According to HSE, a (001) film of Ra2AuO3 (about 13 Å thick (on the ordered crystal's own axes), with Sr for the outermost Ra) has a theoretical band gap of 0.00 eV.
According to r²SCAN, a (10-10)-oriented surface of Zr-Ni-Cu-Al compound Zr3NiCu2Al3 in P-62m (22.5 Å thick) has a theoretical band gap of 0.00 eV.